DFT results

TaNbP2 (Pmm2) (Pmm2 order with 38% unlike pairs) was studied in DFT-r2SCAN, where its density of states within about 0.4 eV of the Fermi level equals 0.187 states/eV per atom and its energy relative to the Pmm2 order with 25% unlike pairs equals -0.445 meV/atom.

Within DFT-r2SCAN, CuFe₂Co₂Ni₇ (P4̄m2) (under +3.38% shear between [110] and [001]) is found to have a density of states within about 0.4 eV of the Fermi level of 0.765 states/eV per atom, a spin polarisation near the Fermi level of -64.03 % and a largest spin moment on one atom of 3.009 μB.

W₃MoSe₃Te₅ (Pm) (uniaxial [010] strain of +0.8%) was studied in DFT-r2SCAN, where its density of states within about 0.4 eV of the Fermi level equals 0.222 states/eV per atom.

Within LAK, NbTiSi₄ (C2/m) is found to have a density of states within about 0.4 eV of the Fermi level of 0.345 states/eV per atom.